PBEsol predicts that La2Cr2CSi2 in I4/mmm (at 4 GPa) has a N(E) within ~0.2 eV of EF of 0.887 states/eV per atom.
r2SCAN+D3(BJ) gives AlSe2 in P6_3/mmc (remark: doubtful) a N(E) within ~0.2 eV of EF of 0.326 states/eV per atom.